Simulation summary

Ag3Cu2Al3(11-20) surface (P3m1), 4.3 Å thick film / LDA (remark: doubtful) / density of states N(E) averaged over approximately E_F ± 0.2 eV 0.395 states/eV per atom
Pt7Ag6(10-11) surface (R-3m), 13.5 Å thick film / HISS / vacuum work function 4.7 eV
FePd2Ni6(010) surface (C2/m), 5.3 Å thick film / PBEsol / vacuum work function 4.9 eV
ZrPd2Ag (P4/mmm), (110) surface, 4.8 Å film / HSE06 (remark: doubtful: it includes the strain energy of another functional's geometry) / surface formation energy 1.3 J/m^2
Ti3Ru3Ni2Al2 (Amm2), (010) surface, 8.3 Å film / HSE06 / computed VBM–CBM gap 0.0 eV
Ti3MoCo2Si2Ge (Pm) / SevenNet-0 (machine-learned potential) / B_0 160 GPa
Ba5Sr2Au2 (P-3m1), neutral O_{i} defect, 36-atom supercell, referenced to the pure elements / r2SCAN / formation enthalpy -6.2 eV
Ir7Cu (Fm-3m), neutral V_{Cu} defect, 32-atom supercell, Ir-rich conditions / MACE-MPA-0 (machine-learned potential) / formation enthalpy 1.8 eV
Ba2PtZn3Ga4 (P-4m2), neutral Ba_{i} defect, 30-atom supercell / HSE06 / density of states N(E) averaged over approximately E_F ± 0.4 eV 0.416 states/eV per atom
FrCdI3(001) surface (C2/m), 12.2 Å thick film / HSE06 / ionization energy 6.6 eV
Y2Se2Te (Immm), P_{Te} defect, substituted fraction x = 1/7 / r2SCAN+D3(BJ)-ATM / computed widest band gap in the vicinity of the Fermi level 0.914 eV / computed gap between the highest occupied and lowest unoccupied levels 0.686 eV
ScRuPtSn (I-4m2), Sb substituting for Sn, 1 in 8 / HSE06 (remark: doubtful: it includes the strain energy of another functional's geometry) / substitution energy E_sub 0.2 eV
TiCoAgAl (P4mm), neutral Al-on-Ag antisite, 32-atom cell / PBEsol / density of states N(E) averaged over approximately E_F ± 0.4 eV 0.841 states/eV per atom / spin polarization near E_F 0.21 % / net magnetic moment of the simulation cell (spin only) 0.133 μB / largest on-site spin moment 0.315 μB
Ba2MgRuO6 (Fm-3m), Sn_{Mg} defect, substituted fraction x = 1/4 / PBEsol+DMFT (remark: not the ground state) / highest long-lived on-site d-electron moment in the paramagnetic (PM) phase 1.869 μB / highest instantaneous on-site magnetic moment of the d electrons 2.343 μB
CaPd2Sn (P63/mmc), Pb substituting for Sn, 1 in 8 / r2SCAN+SOC / density of states N(E) averaged over approximately E_F ± 0.4 eV 0.481 states/eV per atom
HfZrTiS6, Cl_{S} defect (next to 2 Hf and 1 Zr) in a sheet, Cl doping level: 3.33% / r2SCAN / net magnetic moment of the simulation cell (spin only) 1 μB / largest on-site spin moment 0.359 μB